pristine Mo(110) after an uptake of 3.6 N atoms nm⁻², recoil ejection of MoN from the surface, MoN with its shared ligands kicked outward normal to the surface, its Mo bonded to 10 surface Mo atoms and its N atoms making 2 bonds to surface Mo, Mo 1.08 Å under the uppermost atom, 0.84 nm², 0 K, one run at 10.93 eV recoil, fragment being the kicked atoms carrying any ligands that held on, minus any that split away by r²SCAN molecular dynamics -> restoring force on the departing fragment at 13.41 fs 4.76 eV/Å, restoring force on the departing fragment at 26.56 fs 4.55 eV/Å, restoring force on the departing fragment at 40.89 fs 3.92 eV/Å, restoring force on the departing fragment at 59.49 fs -0.61 eV/Å, restoring force on the departing fragment at 78.94 fs 2.44 eV/Å, restoring force on the departing fragment at 101.29 fs 2.82 eV/Å
rearranged form of amorphous Si3N4 with NH2 and NH, then modified (added HCl: 0.9 per nm²), recoil ejection of SiCl from the surface, kick along the outward normal to the group SiCl as a whole, which has 3 Si-N bonds to the surface and whose Si lies 2.31 Å below the highest atom, 1.16 nm² cell at 0 K, one trajectory after a recoil of 31.97 eV, the departing fragment being the kicked atoms with any ligands that hung on them, less any that have broken away by r²SCAN molecular dynamics (remark: a learned potential made the glass) -> restoring force on the departing fragment at 5.5 fs 8.47 eV/Å, restoring force on the departing fragment at 11.09 fs 9.79 eV/Å, restoring force on the departing fragment at 16.8 fs 5.83 eV/Å, restoring force on the departing fragment at 23.55 fs 3.67 eV/Å, restoring force on the departing fragment at 30.45 fs 3.49 eV/Å, restoring force on the departing fragment at 37.57 fs 3.21 eV/Å